Calculated properties

compound & space group & system & functional & remark & result \\
\hline
rhombohedral MoTiCSi & R3m, no. 160 & at 3 GPa & PET-OMat-S (machine-learned potential) & - & V/N 12.8 Å3/atom \\
rhombohedral In₅Ga₃Sb₄As₄ & R3m, no. 160 & - & PET-MAD-S 1.6 (machine-learned potential) & - & lowest zone-centre optic mode frequency (negative when imaginary) 21.34 cm-1 \\
monoclinic In₂ZrSe₃ & P2₁/m, no. 11 & -2.4% biaxial strain in the (010) plane & HLE16 & - & calculated energy band gap 0.00 eV \\
monoclinic MnFe₂PtPd₂ & C2/m, no. 12 & on the lattice of MnFe2PtNi2 & r²SCAN-L & - & density of electronic states g(E) within roughly 0.2 eV on either side of the Fermi level 0.633 states/eV per atom; spin polarization around the Fermi energy -13.19 %; largest single-site spin moment (m_max) 3.443 Bohr magnetons \\
InGaMgO4 & R3m & - & PBEsol & - & ρ 5.542 g cm⁻³; nearest-neighbor distance averaged over all atoms 1.988 Å; cell length a 3.345 Å; length of lattice vector c 25.30 Å; average of the 4 shortest interatomic distances from the Mg site 1.984 Å \\
InSiTe3 & - & sheet & HSEsol & - & calculated min. direct gap 1.466 eV; reciprocal of the direction-averaged inverse hole effective mass 0.326 mₑ \\
trigonal Pb₂I₃Br & P3̄m1, no. 164 & - & r²SCAN-L & - & electron effective mass 0.60 mₑ \\
cubic Rb₃MnH₆ & Fm3̄m, no. 225 & - & PBEsol & - & density of electronic states g(E) within roughly 0.2 eV on either side of the Fermi level 0.683 states/eV per atom; spin polarization around the Fermi energy -100 %; largest single-site spin moment (m_max) 1.636 Bohr magnetons \\
tetragonal Ta₅Fe₄Cu & P4/mmm, no. 123 & - & PET-OMat-S (machine-learned potential) & - & bulk modulus B_0 194 GPa \\
monoclinic Hg₃PI₃ & Pm, no. 6 & on the lattice of Hg3AsI3 & TASK & - & electron effective mass 0.14 mₑ \\
tetragonal WPt₂Cd & P4/mmm, no. 123 & - & HSE06 & - & density of electronic states g(E) within roughly 0.4 eV on either side of the Fermi level 0.390 states/eV per atom \\
tetragonal Ca₂Cd₄Zn₃Ga & P4̄m2, no. 115 & - & PBEsol & - & ΔH_f -0.20 eV/atom \\
tetragonal SiGeO₄ & I4̄, no. 82 & +1.8% shear strain between [100] and [001] & PBEsol & doubtful: two programs disagree under PBEsol & reciprocal of the direction-averaged inverse hole effective mass 4.621 mₑ \\
rhombohedral MnCoF₆ & R3̄, no. 148 & - & PBEsol & without LO-TO splitting & highest phonon wavenumber at q = 0 (without LO–TO splitting) 544 cm-1 \\
hexagonal CoAl₃ & P6₃/mmc, no. 194 & - & rMS-RPBEl & - & V/N 14.0 Å3/atom \\
orthorhombic ZrTi₅S₈ & Cmmm, no. 65 & - & MACE-MPA-0 (machine-learned potential) & - & ΔH_f -1.37 eV/atom \\
GaAlSb2 & Cm & - & MACE-MPA-0 (machine-learned potential) & - & lowest zone-centre optic mode frequency (negative when imaginary) 48.14 cm-1 \\
hexagonal Hf₆ZnBi₂ & P6̄2m, no. 189 & - & HSEsol & - & calculated energy band gap 0.00 eV \\
orthorhombic Sc₃CoGaAl₂SnGe & Ima2, no. 46 & - & r2SCAN & - & ρ 5.273 g cm⁻³; nearest-neighbor distance averaged over all atoms 2.598 Å; cell length a 8.041 Å; b 11.73 Å; length of lattice vector c 6.797 Å; average of the 9 shortest interatomic distances from the Co site 2.568 Å \\
Ge7S6Te & R-3m & - & r2SCAN & - & V/N 20.5 Å3/atom \\
Mg3CdZn2S6 & Cm & - & r2SCAN & - & electron effective mass 0.24 mₑ \\
Pt5NiSnSi2 & I-4m2 & - & AM05 & - & density of electronic states g(E) within roughly 0.2 eV on either side of the Fermi level 0.314 states/eV per atom \\
tetragonal Hf₃ZrO₈ & I4̄2m, no. 121 & - & PBEsol & - & lowest zone-centre optic mode frequency (negative when imaginary) 66.71 cm-1; mean electronic dielectric constant ε_∞ 5.282; isotropically averaged refractive index n(λ → ∞) 2.298; birefringence (n_e − n_o) -0.116 \\
tetragonal Ag₂MnSnS₄ & I4̄, no. 82 & - & PET-OMat-S (machine-learned potential) & - & ΔH_f -0.37 eV/atom \\
cubic Ba₂LaCoO₆ & Fm3̄m, no. 225 & -1% biaxial strain in the (001) plane & r2SCAN & doubtful & density of electronic states g(E) within roughly 0.2 eV on either side of the Fermi level 0.526 states/eV per atom \\
tetragonal Rb₂SnH₅F & I4mm, no. 107 & +2.25% uniaxial strain along [100] & DD-r²SCANH & - & calculated min. direct gap 4.775 eV; median energy of optical transitions 10.40 eV \\
orthorhombic TiSn₃O₈ & Immm, no. 71 & -2% biaxial strain in the (001) plane & rigid-ion Morse (force field) & - & strain energy E_s 16.32 meV per atom; ⟨σ_∥⟩ (tension positive) -11.79 GPa \\
rock-salt YSe & Fm-3m & - & r²SCAN+SOC & - & density of electronic states g(E) within roughly 0.2 eV on either side of the Fermi level 0.485 states/eV per atom; mean carrier speed at the Fermi energy 8.728 10⁵ m/s \\
C14H14NiO16 & P-1 & - & vdW-DF & - & largest single-site spin moment (m_max) 1.638 Bohr magnetons \\
monoclinic Ti₂ZrMoSe₈ & C2/m, no. 12 & - & r²SCAN+rVV10 & - & V/N 22.8 Å3/atom \\
tetragonal TaAg & P4/mmm, no. 123 & - & r2SCAN & - & density of electronic states g(E) within roughly 0.2 eV on either side of the Fermi level 0.807 states/eV per atom; mean carrier speed at the Fermi energy 5.825 10⁵ m/s; shear modulus (VRH average) 49.05 GPa; Hill Young's modulus E_H 134.2 GPa; elastic tensor component C11 263.8 GPa; elastic tensor component C12 105.3 GPa \\
rhombohedral CrMoSi₃C₅ & R3m, no. 160 & - & SCAN+rVV10 & - & density of electronic states g(E) within roughly 0.2 eV on either side of the Fermi level 0.124 states/eV per atom; spin polarization around the Fermi energy 10.41 %; largest single-site spin moment (m_max) 2.176 Bohr magnetons \\